Simulation summary

According to rev-vdW-DF2, the reaction Ru(cymene)(chd)(g) + 69/4 O2(g) → Ru(s) + 16 CO2(g) + 17/2 H2(g) + 5/2 H2O(g) (chd: 1,3-cyclohexadiene, cymene: p-cymene) (remark: this method missed its lab check, putting depositions too far uphill) has a ΔE_elec of reaction of -67.82 eV, a Gibbs free energy of reaction at 200 °C and 1 bar partial pressure of each gas of -73.85 eV, a Gibbs free energy of reaction at 300 °C and 1 bar partial pressure of each gas of -74.88 eV and a Gibbs free energy of reaction at 400 °C and 1 bar partial pressure of each gas of -75.93 eV.

At the r2SCAN+rVV10//rev-vdW-DF2 level, the reaction Ti(N(CH3)2)3Cp(g) + SiH3N(CH3)2(g) → TiSi(s) + HN(CH3)2(g) + 3 CH3NCH2(g) + 5/2 C2H4(g) (remark: this method missed its lab check, putting depositions too far uphill) shows a ΔE_elec of reaction of 4.77 eV, a Gibbs free energy of reaction at 200 °C and 1 bar partial pressure of each gas of 1.20 eV, a Gibbs free energy of reaction at 300 °C and 1 bar partial pressure of each gas of 0.50 eV and a Gibbs free energy of reaction at 400 °C and 1 bar partial pressure of each gas of -0.20 eV.

According to r2SCAN+rVV10//rev-vdW-DF2, the reaction Ni(EtCp)2(g) + 39/5 H2(g) → Ni(s) + 28/5 C2H4(g) + 14/5 CH4(g) (remark: this method missed its lab check, putting depositions too far uphill) has a ΔE_elec of reaction of -1.97 eV, a Gibbs free energy of reaction at 200 °C and 1 bar partial pressure of each gas of -1.73 eV, a Gibbs free energy of reaction at 300 °C and 1 bar partial pressure of each gas of -1.87 eV and a Gibbs free energy of reaction at 400 °C and 1 bar partial pressure of each gas of -1.99 eV.

At the optB88-vdW//rev-vdW-DF2 level, the reaction Co(EtCp)2(g) + 4 chd(g) → Co(s) + 19/3 C6H6(g) + 6 H2(g) (chd: 1,3-cyclohexadiene) (remark: this method missed its lab check, putting depositions too far uphill) shows a ΔE_elec of reaction of -0.74 eV, a Gibbs free energy of reaction at 200 °C and 1 bar partial pressure of each gas of -6.05 eV, a Gibbs free energy of reaction at 300 °C and 1 bar partial pressure of each gas of -6.90 eV and a Gibbs free energy of reaction at 400 °C and 1 bar partial pressure of each gas of -7.77 eV.

According to RPBE//rev-vdW-DF2, the reaction Ir(hfac)(CO)2(g) + 3 CH3OH(g) → Ir(s) + 3/2 C2H2(g) + 7 CO(g) + 2 H2(g) + 6 HF(g) (hfac: hexafluoroacetylacetonate) (remark: this method missed its lab check, putting depositions too far uphill) has a ΔE_elec of reaction of 6.39 eV, a Gibbs free energy of reaction at 200 °C and 1 bar partial pressure of each gas of -3.67 eV, a Gibbs free energy of reaction at 300 °C and 1 bar partial pressure of each gas of -5.50 eV and a Gibbs free energy of reaction at 400 °C and 1 bar partial pressure of each gas of -7.33 eV.

At the RPBE//rev-vdW-DF2 level, the reaction 2 MoOCl4(g) + B2H6(g) → Mo(s) + MoO2Cl2(g) + 2 BCl3(g) + 3 H2(g) (remark: this method missed its lab check, putting depositions too far uphill) shows a ΔE_elec of reaction of -1.72 eV, a Gibbs free energy of reaction at 200 °C and 1 bar partial pressure of each gas of -3.86 eV, a Gibbs free energy of reaction at 300 °C and 1 bar partial pressure of each gas of -4.22 eV and a Gibbs free energy of reaction at 400 °C and 1 bar partial pressure of each gas of -4.59 eV.

At the RPBE//rev-vdW-DF2 level, the reaction 10/3 ZrAl3(s) + ZrF4(g) → 13/3 ZrAl2(s) + 4/3 AlF3(s) (remark: this method missed its lab check, putting depositions too far uphill) shows a ΔE_elec of reaction of -1.26 eV, a Gibbs free energy of reaction at 200 °C and 1 bar partial pressure of each gas of -0.02 eV, a Gibbs free energy of reaction at 300 °C and 1 bar partial pressure of each gas of 0.22 eV and a Gibbs free energy of reaction at 400 °C and 1 bar partial pressure of each gas of 0.46 eV.

At the rev-vdW-DF2 level, the reaction W((CH3)3CN)2(N(CH3)2)2(g) + 6 H2O2(g) → W(s) + 12 CO(g) + 21 H2(g) + 2 N2(g) (remark: this method missed its lab check, putting depositions too far uphill) shows a ΔE_elec of reaction of 5.64 eV, a Gibbs free energy of reaction at 200 °C and 1 bar partial pressure of each gas of -17.17 eV, a Gibbs free energy of reaction at 300 °C and 1 bar partial pressure of each gas of -20.89 eV and a Gibbs free energy of reaction at 400 °C and 1 bar partial pressure of each gas of -24.63 eV.